First-principles data

The neutral point defect Vac(Ba) in tetragonal Ba2TiMoO6 in I4/mmm (simulation box of 30 atoms) was studied in r2SCAN, where its density of states within about 0.4 eV of the Fermi energy equals 0.303 states/eV per atom.
The neutral point defect Pt(Ge) (7-fold site) in rhombohedral Y2PtAl6Ge4 in R-3m (simulation box of 52 atoms) was studied in r2SCAN, where its density of states within about 0.4 eV of the Fermi energy equals 0.232 states/eV per atom.
Within r2SCAN, the point defect P(N) in rhombohedral Hf3AuN in R-3m (on 1 of 7 sublattice sites) is found to have a density of states within about 0.4 eV of the Fermi energy of 0.511 states/eV per atom.
Within PBEsol, the point defect F(O) (4-fold site) in pyrochlore Mn2Sb2O7 (on 1 of 28 sublattice sites) (remark: not the ground state; doubtful: the moment doesn't fit the electron count, so bands are partly filled on this k-mesh) is found to have a density of states within about 0.4 eV of the Fermi energy of 0.045 states/eV per atom, a spin polarisation in the vicinity of the Fermi level of -3.75 %, a total spin moment per cell of 39.99 Bohr magnetons and a largest on-site spin moment of 4.353 Bohr magnetons.
A neutral Rh vacancy (5-fold site) in BaRh6Ge4 in P-6m2 (33-atom cell) was studied in TM, where its density of states within about 0.4 eV of the Fermi energy equals 0.421 states/eV per atom.
Within PBEsol, the neutral point defect Sn(i) in tetragonal Ba2AgZn3Sn4 in P-4m2 (simulation box of 30 atoms) is found to have a density of states within about 0.4 eV of the Fermi energy of 0.297 states/eV per atom.
The point defect Si(Al) (12-fold site) in orthorhombic IrCuAl2 in Cmme (on 1 of 24 sublattice sites) was studied in LDA, where its density of states within about 0.4 eV of the Fermi energy equals 0.143 states/eV per atom.
triclinic Hf2NbSe3Te3 in P1 was studied in rev-vdW-DF2, where its density of states within about 0.4 eV of the Fermi energy equals 0.439 states/eV per atom.
MnCoPtZn in F-43m was studied in PBEsol, where its density of states within about 0.4 eV of the Fermi energy equals 0.675 states/eV per atom, its spin polarisation in the vicinity of the Fermi level equals 30.39 % and its largest on-site spin moment equals 3.087 Bohr magnetons.
rhombohedral Pd2AuSi4 in R-3m was studied in HISS, where its density of states within about 0.4 eV of the Fermi energy equals 0.243 states/eV per atom.
Within PBEsol, the point defect Si(Pt) in hexagonal PtSn (on 1 of 16 sublattice sites) is found to have a density of states within about 0.4 eV of the Fermi energy of 0.399 states/eV per atom.
Within MS1, the neutral point defect Vac(Co) in tetragonal Y2RhCoC in P4/mmm (simulation box of 30 atoms) is found to have a density of states within about 0.4 eV of the Fermi energy of 0.612 states/eV per atom.
Within PBEsol, a neutral P vacancy in BaHfP2 in R-3m (28-atom cell) is found to have a density of states within about 0.4 eV of the Fermi energy of 0.330 states/eV per atom.
The point defect Pd(Cu) in tetragonal CuO in P4_2/mmc (on 1 of 16 sublattice sites) was studied in PBEsol, where its density of states within about 0.4 eV of the Fermi energy equals 0.557 states/eV per atom.
hexagonal V7PbAl4C4 in P-6m2 (middle dopant pair) was studied in HSE06, where its density of states within about 0.4 eV of the Fermi energy equals 0.432 states/eV per atom.
Within HSE06, the neutral point defect Vac(Nb) in orthorhombic TiNbO4 in Pmma (simulation box of 24 atoms) is found to have a density of states within about 0.4 eV of the Fermi energy of 0.077 states/eV per atom, a spin polarisation in the vicinity of the Fermi level of -100 %, a total spin moment per cell of 1 Bohr magnetons and a largest on-site spin moment of 0.423 Bohr magnetons.
Within PBEsol, the point defect Sb(Bi) in hexagonal LaNiBi in P6_3/mmc (on 1 of 12 sublattice sites) is found to have a density of states within about 0.4 eV of the Fermi energy of 0.555 states/eV per atom.
Within HLE17, the point defect W(Mo) in tetragonal MgMo2Si2 in P4/mbm (on 1 of 12 sublattice sites) is found to have a density of states within about 0.4 eV of the Fermi energy of 0.229 states/eV per atom.
Within TM, MgZr3Ni8 in Cm is found to have a density of states within about 0.4 eV of the Fermi energy of 0.789 states/eV per atom.
The point defect Ta(Ti) in monoclinic TiAl7 in P2/m (on 1 of 4 sublattice sites) was studied in HSE06, where its density of states within about 0.4 eV of the Fermi energy equals 0.373 states/eV per atom.
Within HSE12s, the neutral point defect Vac(Zr) in cubic Zr4Bi3 in I-43d (simulation box of 28 atoms) is found to have a density of states within about 0.4 eV of the Fermi energy of 0.639 states/eV per atom.
Within PBEsol, a neutral N vacancy (next to 5 Ta) in Ta5MoN6 in P31m (36-atom cell) is found to have a density of states within about 0.4 eV of the Fermi energy of 0.283 states/eV per atom.
Within PBEsol, tetragonal Nb2MnSi2 in P4/mbm (remark: not the ground state) is found to have a density of states within about 0.4 eV of the Fermi energy of 0.583 states/eV per atom, a spin polarisation in the vicinity of the Fermi level of -10.26 % and a largest on-site spin moment of 2.293 Bohr magnetons.
cubic Ti12Ir2CuNi in Fm-3 was studied in SCAN+rVV10, where its density of states within about 0.4 eV of the Fermi energy equals 1.235 states/eV per atom.